{"compound": "SrRu2IrGa4", "space_group": "R-3m", "method": "r2SCAN", "formation energy per atom [eV per atom]": -0.38}
{"compound": "NaPaGeO5", "space_group": "C2/c, No. 15", "method": "r2SCAN", "formation energy per atom [eV per atom]": -2.77}
{"compound": "BaLa2Mg3", "space_group": "P4/mmm, No. 123", "method": "r2SCAN", "formation energy per atom [eV per atom]": -0.09}
{"compound": "ordered Hf0.5Zr0.5Rh", "space_group": "Amm2, No. 38", "method": "r2SCAN", "formation energy per atom [eV per atom]": -0.88}
{"compound": "Sc2TiGaN", "space_group": "P4/mmm, No. 123", "method": "r2SCAN", "formation energy per atom [eV per atom]": -1.19}
{"compound": "Mg2Sn5", "space_group": "Pmmn, No. 59", "method": "r2SCAN", "formation energy per atom [eV per atom]": 0.04}
{"compound": "RaOsF6", "space_group": "R-3m, No. 166", "method": "r2SCAN", "formation energy per atom [eV per atom]": -2.81}
{"compound": "C16H13BrN2O3", "space_group": "Cc", "method": "r²SCAN+rVV10", "formation energy per atom [eV per atom]": -0.15}
{"compound": "BaMn2Ge2", "space_group": "I4/mmm", "method": "r2SCAN", "formation energy per atom [eV per atom]": -0.49}
{"compound": "Sc8RuBi2", "space_group": "Immm, No. 71", "method": "r2SCAN", "formation energy per atom [eV per atom]": -0.38}
{"compound": "NH4BPO4F", "space_group": "P2_13, No. 198", "method": "r2SCAN", "formation energy per atom [eV per atom]": -1.73}
{"compound": "CrFeCo2", "space_group": "Imm2, No. 44", "method": "r2SCAN", "formation energy per atom [eV per atom]": 0.12}
{"compound": "RbYTe4", "space_group": "P4/nbm, No. 125", "method": "r²SCAN+rVV10", "formation energy per atom [eV per atom]": -1.11}
{"compound": "SmTb(PO4)2", "space_group": "I-4m2, No. 119", "method": "r2SCAN", "formation energy per atom [eV per atom]": -3.29}
{"compound": "NiZnSn", "space_group": "P4/nmm, No. 129", "method": "r2SCAN", "formation energy per atom [eV per atom]": -0.13}
{"compound": "MgHfPt4Si2", "space_group": "Amm2, No. 38", "method": "r2SCAN", "formation energy per atom [eV per atom]": -0.95}
{"compound": "ordered K1.5Na0.5SO3", "space_group": "P-3m1, No. 164", "method": "r2SCAN", "formation energy per atom [eV per atom]": -1.87}
{"compound": "Ba2Ga2Sn", "space_group": "C2/m, No. 12", "method": "r2SCAN", "formation energy per atom [eV per atom]": -0.59}
{"compound": "Hf3C2O", "space_group": "C2/m, No. 12", "method": "r2SCAN", "formation energy per atom [eV per atom]": -1.67}
{"compound": "LaMgAgGa", "space_group": "F-43m", "method": "r2SCAN", "formation energy per atom [eV per atom]": -0.41}
{"compound": "AuAsP2O8", "space_group": "C2/m, No. 12", "method": "r2SCAN", "formation energy per atom [eV per atom]": -1.62}
{"compound": "C18H17FO2S", "space_group": "P-1, No. 2", "method": "r²SCAN+rVV10", "formation energy per atom [eV per atom]": -0.16}
{"compound": "CaGeI4", "space_group": "C2/m, No. 12", "method": "r²SCAN+rVV10", "formation energy per atom [eV per atom]": -1.07}
{"compound": "PbCuScSe3", "space_group": "Cmcm", "method": "r2SCAN", "formation energy per atom [eV per atom]": -1.08}